First-principles data

(110) Ti4CoZn3 surface [P4/mmm], 6.4 Å film / HSEsol / total magnetic moment per atom: 0.42 μ_B/atom